DFT results

Calculations on the band of the rock of CH3 bonded to C (mixed with the C-C stretch of CH2 bonded to C and Si; skeletal bend at Si bonded to C and three O; the lower in wavenumber of 2 such; one mode per cell) at the reacting site after the step O-H* + Si(nPr)(OMe)3 → O-Si(nPr)(OMe)2* + MeOH on amorphous SiO2 with 4.1 OH/nm² (in-plane cell area of 1.5 nm²) with GGA-PBEsol (remark: not checked against measurements; one small patch, and a learned potential made the glass; the product may have lower forms; rough, from few k-points) yield an IR intensity per cell summed over both in-plane directions of 4.9 km/mol.
Calculations on the band of the umbrella of CH3 bonded to Si (2 modes per cell) at the reacting site after the step O-H* + SiMe2(NMe2)2 → O-SiMe2(NMe2)* + HNMe2 on hydroxylated monoclinic HfO2(-111), with 2.3 terminal OH and 2.3 bridging OH per nm² (1.3 nm² cell) with r2SCAN+rVV10 (remark: not checked against measurements; the product may have lower forms) yield an infrared intensity I_⊥ (per cell, field perpendicular to the surface plane) of 32 km/mol.